Simulation summary

At the r2SCAN level, tetragonal Ti2MoCu intermetallic in P4/nmm, #129 (remark: the magnetic order is undecided) shows a largest atomic moment of 0.32 μB, a magnetisation of 0.08 T, a size of the spin polarisation at Fermi level of 10 % and a lead of parallel spins over the best other order of 0.0 meV per magnetic atom.

According to r2SCAN, V3ON in R-3 has a largest atomic moment of 0.89 μB, a magnetisation of 0.02 T, a size of the spin polarisation at Fermi level of 11 % and a lead of parallel spins over the best other order of -18 meV per magnetic atom.

At the r2SCAN level, tetragonal titanium germanide (Ti5Ge3) in I4/mcm, #140 shows a largest atomic moment of 0.35 μB, a magnetisation of 0.00 T, a size of the spin polarisation at Fermi level of 0.00 % and a lead of parallel spins over the best other order of -13 meV per magnetic atom.

At the HSE06+D3 level, rhombohedral copper manganese telluride (Cu2MnTe2) in R-3m, #166 shows a largest atomic moment of 4.41 μB, a magnetisation of 0.00 T and a lead of parallel spins over the best other order of -27 meV per magnetic atom.

At the r2SCAN level, α-Fe5LiO8 shows a largest atomic moment of 3.78 μB, a magnetisation of 0.41 T and a lead of parallel spins over the best other order of -394 meV per magnetic atom. In the lab, it shows a saturation magnetisation of 0.39 T (saturation).

According to r2SCAN, cubic Ti4O3N in Pm-3m, #221 has a largest atomic moment of 0.71 μB, a magnetisation of 0.04 T and a size of the spin polarisation at Fermi level of 1 %.

At the r2SCAN level, tetragonal iron telluride (Fe3Te) in P4/nmm, #129 shows a largest atomic moment of 3.05 μB, a magnetisation of 0.99 T, a size of the spin polarisation at Fermi level of 47 % and a lead of parallel spins over the best other order of -10 meV per magnetic atom.

According to r2SCAN+U, Dy2AlVO6 in P21/c (remark: 4f moments left out; the magnetic order is undecided) has a largest atomic moment of 1.49 μB, a magnetisation of 0.00 T and a lead of parallel spins over the best other order of 0.0 meV per magnetic atom.

According to r2SCAN, orthorhombic TiW intermetallic in Cmmm, #65 has a largest atomic moment of 0.40 μB, a magnetisation of 0.00 T, a size of the spin polarisation at Fermi level of 0.00 % and a lead of parallel spins over the best other order of -12 meV per magnetic atom.

According to r2SCAN, Cs3Ag in Cmcm (remark: the magnetic order is undecided) has a largest atomic moment of 0.05 μB, a magnetisation of 0.01 T and a size of the spin polarisation at Fermi level of 1 %.

According to r2SCAN+U, monoclinic Cr2P2O7 in C2/c, #15 has a largest atomic moment of 3.07 μB, a magnetisation of 0.00 T and a lead of parallel spins over the best other order of -8 meV per magnetic atom.

At the r2SCAN level, orthorhombic manganese cobalt boride (MnCo2B4) in Immm, #71 shows a largest atomic moment of 2.41 μB, a magnetisation of 0.00 T, a size of the spin polarisation at Fermi level of 0.00 % and a lead of parallel spins over the best other order of -81.6 meV per magnetic atom.

According to r2SCAN, triclinic Nb2TiZrCa4O12 in P-1, #2 has a largest atomic moment of 0.59 μB, a magnetisation of 0.09 T, a size of the spin polarisation at Fermi level of 74 % and a lead of parallel spins over the best other order of 19 meV per magnetic atom.

At the r2SCAN level, AlMo3O8 in P-1 shows a largest atomic moment of 0.28 μB, a magnetisation of 0.00 T, a size of the spin polarisation at Fermi level of 0.00 % and a lead of parallel spins over the best other order of -4 meV per magnetic atom.

According to r2SCAN+rVV10, trigonal potassium titanium telluride (KTi3Te6) in P-31m, #162 (remark: the magnetic order is undecided) has a largest atomic moment of 0.43 μB, a magnetisation of 0.04 T, a size of the spin polarisation at Fermi level of 80 % and a lead of parallel spins over the best other order of 0.0 meV per magnetic atom.

According to r2SCAN, tetragonal thorium tin silicide (Th5SnSi2) in I4/mcm, #140 has a largest atomic moment of 0.06 μB, a magnetisation of 0.00 T, a size of the spin polarisation at Fermi level of 0.00 % and a lead of parallel spins over the best other order of -4.9 meV per magnetic atom.

At the r2SCAN level, WFe2B2 in Cmmm (remark: the magnetic order is undecided) shows a largest atomic moment of 1.83 μB, a magnetisation of 0.91 T, a size of the spin polarisation at Fermi level of 27 % and a lead of parallel spins over the best other order of 3 meV per magnetic atom.

According to r2SCAN+rVV10, CsTmCoS3 in Cmcm (remark: 4f moments left out) has a largest atomic moment of 2.25 μB, a magnetisation of 0.00 T and a lead of parallel spins over the best other order of -51 meV per magnetic atom.

At the r2SCAN level, Ni2FeS3 in Pmmn shows a largest atomic moment of 2.86 μB, a magnetisation of 0.00 T, a size of the spin polarisation at Fermi level of 0.00 % and a lead of parallel spins over the best other order of -72 meV per magnetic atom.

At the r2SCAN+rVV10 level, cubic barium molybdenum oxide (Ba3Mo4O12) in Im-3m, #229 shows a largest atomic moment of 0.79 μB, a magnetisation of 0.00 T, a size of the spin polarisation at Fermi level of 32 % and a lead of parallel spins over the best other order of 23 meV per magnetic atom.

According to r2SCAN, Ti7MnFe16Si8 in Fm-3m has a largest atomic moment of 2.89 μB, a magnetisation of 0.10 T, a size of the spin polarisation at Fermi level of 100 % and a lead of parallel spins over the best other order of 35 meV per magnetic atom.

According to r2SCAN, CaCoO3 in Pnma has a largest atomic moment of 0.79 μB, a magnetisation of 0.23 T and a lead of parallel spins over the best other order of 1 meV per magnetic atom.

At the r2SCAN+U+rVV10 level, monoclinic copper nickel oxide (CuNi2O3) in C2/m, #12 shows a largest atomic moment of 1.65 μB and a magnetisation of 0.00 T.

According to r2SCAN, tetragonal Li2Ca3Pr3Zn4 intermetallic in P4/mmm, #123 (remark: 4f moments left out; the magnetic order is undecided) has a largest atomic moment of 0.10 μB, a magnetisation of 0.01 T and a size of the spin polarisation at Fermi level of 6 %.

At the r2SCAN+U level, Sr6YFe(BO3)6 in R-3 (remark: the magnetic order is undecided) shows a largest atomic moment of 4.05 μB, a magnetisation of 0.15 T and a lead of parallel spins over the best other order of 0.0 meV per magnetic atom.

At the r2SCAN+rVV10 level, zincblende CoN shows a largest atomic moment of 1.07 μB, a magnetisation of 0.00 T, a size of the spin polarisation at Fermi level of 0.00 % and a lead of parallel spins over the best other order of -33 meV per magnetic atom.

According to r2SCAN, tetragonal vanadium oxide (V4O5) in I4/m, #87 has a largest atomic moment of 1.69 μB, a magnetisation of 0.00 T and a lead of parallel spins over the best other order of -282 meV per magnetic atom.

According to r2SCAN, cubic ScTiFeCo intermetallic in F-43m, #216 has a largest atomic moment of 1.13 μB, a magnetisation of 0.00 T and a size of the spin polarisation at Fermi level of 0.00 %.

At the r2SCAN+U level, orthorhombic radium copper oxide (Ra2CuO3) in Immm, #71 shows a largest atomic moment of 0.48 μB, a magnetisation of 0.00 T and a lead of parallel spins over the best other order of -118 meV per magnetic atom.

According to r2SCAN, cubic Mn3Fe4Co8Ga intermetallic in Pm-3m, #221 has a largest atomic moment of 3.21 μB, a magnetisation of 2.07 T, a size of the spin polarisation at Fermi level of 17 % and a lead of parallel spins over the best other order of 116 meV per magnetic atom.

At the r2SCAN level, tetragonal TiMo2Ga intermetallic in P42/mmc, #131 (remark: the magnetic order is undecided) shows a largest atomic moment of 0.23 μB, a magnetisation of 0.00 T, a size of the spin polarisation at Fermi level of 0.00 % and a lead of parallel spins over the best other order of -3.2 meV per magnetic atom.

According to r2SCAN+U, Gd2CuO4 in I4/mmm has a largest atomic moment of 6.85 μB, a magnetisation of 0.00 T and a lead of parallel spins over the best other order of -59 meV per magnetic atom.